compound  symmetry  case  functional  mean atomic volume [Å3/atom]
Sr<sub>2</sub>PtH<sub>4</sub>  I4/mmm, no. 139  +2% (001) biaxial strain  r2SCAN  15